First-principles data

| formula | space group | method | result |
|---|---|---|---|
| Cu4Ag4Pt5Ru | P1 | SevenNet-l3i5 (machine-learned potential) | shear modulus (Hill average) 41.04 GPa; Young's modulus (Hill average) 113.5 GPa; highest zone-centre vibration of the computed cell 202.0 cm⁻¹; energy of mixing from Pt3Ag2Cu2 and Ru3Ag2Cu2 in the C2/m structure 8.999 meV/atom; Poisson's ratio (Hill average) 0.382; longitudinal speed of sound in a polycrystal 3.950 km/s |
| OsBaF6 | R-3 | SevenNet-l3i5+D3(BJ) (machine-learned potential) | shear modulus (Hill average) 21.36 GPa; Young's modulus (Hill average) 55.06 GPa; elastic constant C11 74.75 GPa; elastic constant C12 28.10 GPa; elastic constant C13 22.66 GPa; elastic constant C33 96.33 GPa |
| Zn2Cd2Se3Te | Pm | PET-OMat-S+D3(BJ) (machine-learned potential) | shear modulus (Hill average) 17.66 GPa; Young's modulus (Hill average) 47.54 GPa; Poisson's ratio (Hill average) 0.346 |
| Nb2ScO6 | P21/c | SevenNet-l3i5 (machine-learned potential) | shear modulus (Hill average) 65.06 GPa; Young's modulus (Hill average) 174.8 GPa; Poisson's ratio (Hill average) 0.344; longitudinal speed of sound in a polycrystal 7.455 km/s; transverse speed of sound in a polycrystal 3.639 km/s; elastic Debye temperature 527.6 K |
| Al2GaIn2Sb5 | I-4m2 | PBEsol | shear modulus (Hill average) 25.44 GPa; Young's modulus (Hill average) 65.02 GPa; elastic constant C11 88.01 GPa; elastic constant C12 21.42 GPa; elastic constant C13 37.05 GPa |
| ZnHf5 | P4/mmm | MACE-MPA-0 (machine-learned potential) | shear modulus (Hill average) 40.51 GPa; Young's modulus (Hill average) 108.6 GPa; elastic constant C11 168.7 GPa; elastic constant C12 67.67 GPa; elastic constant C13 103.4 GPa; elastic constant C33 131.6 GPa |
| Ir4Ta2ScYSb3P | Pm | PET-OMAD-S (machine-learned potential) | shear modulus (Hill average) 61.86 GPa; Young's modulus (Hill average) 162.3 GPa; highest zone-centre vibration of the computed cell 269.6 cm⁻¹; energy of mixing from YScTa2Ir4Sb4 and YScTa2Ir4P4 in the Pm structure 32.51 meV/atom; Poisson's ratio (Hill average) 0.312; longitudinal speed of sound in a polycrystal 4.439 km/s |
| KRb3AuBr2Cl | Pm | PET-OMAD-S (machine-learned potential) | shear modulus (Hill average) 7.12 GPa; Young's modulus (Hill average) 18.19 GPa; highest zone-centre vibration of the computed cell 115.6 cm⁻¹; energy of mixing from Rb4AuBr2Cl and K4AuBr2Cl in the P2/m structure 3.240 meV/atom; Poisson's ratio (Hill average) 0.278; longitudinal speed of sound in a polycrystal 2.477 km/s |